According to LDA, In2Ga3AlP6 in Cm has a V/N of 19.6 Å³/atom.
At the PBE level, NbPtS2Se2 in Imm2, No. 44 shows a V/N of 21.7 Å³/atom.
At the SevenNet-0 (machine-learned potential) level, Cs6O2BrI in P4/mmm, No. 123 shows an incompressibility of 16 GPa.
At the GW (G0W0 from PBEsol) level, akimotoite (MgSiO3) ((0001) plane strained biaxially by -3%, remaining dimensions unchanged) shows a calculated electronic band gap of 9.23 eV. When unstrained MgSiO3 (enstatite, Pbca) is measured, the band gap is 8.8 eV (300 K, normal-incidence specular reflectance).
According to PET-MAD-S 1.6 (machine-learned potential), CaCdSn in P-62m, No. 189 (shear strain of +3.38% between the [11-20] and [1-100] directions) has an E_strain of 2.591 meV/atom and a shear stress component of 0.959 GPa.
At the PET-OMat-S (machine-learned potential) level, PtCoSi in F-43m, No. 216 shows a G_Hill of 64.82 GPa, a Young's modulus (Voigt–Reuss–Hill average) of 174.9 GPa, a C11 of 274.3 GPa, a C12 of 185.9 GPa, a C13 of 119.1 GPa and a C33 of 342.1 GPa.
According to PET-OMat-S (machine-learned potential), InAl2P3 in Cmc2_1, No. 36 has a θD from elastic constants of 418.8 K.
At the MACE-MPA-0 (machine-learned potential) level, TaC in P6_3/mmc, No. 194 (relaxed from the NiAs structure type) shows a formation energy per atom of -0.35 eV per atom. When TaC (face-centred cubic, Fm-3m) is measured, the formation enthalpy is -144.8 kJ/mol.
According to r2SCAN, SnGe2N4 in P2_1/m, No. 11 ((100) in-plane biaxial strain of -1%) has a V/N of 13.6 Å³/atom.
At the PBEsol level, ferberite (FeWO4) (treated as non-magnetic) (remark: doubtful: it includes the strain energy of another functional's geometry) shows an energy relative to the ferromagnetically initialized state of 511.5 meV per Fe atom.
According to HSE06@PBE, WMoO6 in Amm2 (+3.6% shear strain between [100] and [010]) has a calculated electronic band gap of 2.88 eV.
At the SevenNet-l3i5 (machine-learned potential) level, Sc2InN3 in I4/mmm, No. 139 shows a G_Hill of 108.2 GPa, a Young's modulus (Voigt–Reuss–Hill average) of 271.7 GPa, a C11 of 344.9 GPa, a C12 of 104.8 GPa, a C13 of 117.0 GPa and a C33 of 302.8 GPa.